compound, space group, system, functional, remark, result
(100)-oriented orthorhombic Cl1 Cs1 O2 surface, "Cmcm, #63", 9.7 Å slab, DFT-r2SCAN, -, calculated bandgap energy 2.97 eV
monoclinic Ga3 In3 Se1 Te5, "Cm, #8", "two-dimensional crystal, number of layers: 2", rVV10, doubtful, valence band maximum below the vacuum level 5.07 eV